First-principles data

rev-vdW-DF2 gives the reaction MoH2(cyclo[CCHCHCHCH])(Cp)* → MoH2(Cp)* + cyclo[CCHCHCHCH]* on Mo(321) (remark: this method puts whole depositions too far uphill) an energy change of the surface reaction, each species adsorbed on its own of -0.49 eV. optB88-vdW//rev-vdW-DF2 gives the transfer of one oxygen atom from adsorbed MoO2N to the Mo/N-terminated β-Mo2N(001) surface to leave adsorbed MoON (remark: this method puts whole depositions too far uphill) an energy change of the surface reaction, each species adsorbed on its own of 0.72 eV.